| Compound | Space group | System | Theory | Result |
|---|---|---|---|---|
| triclinic HFeO2 | P-1, No. 2 | pressurized to 4 GPa | r²SCANh | calculated band gap Eg 2.50 eV |
| rhombohedral Ti4CrN5 | R-3m, No. 166 | pressurized to 6 GPa | PBE | mean atomic volume 9.2 Å3/atom |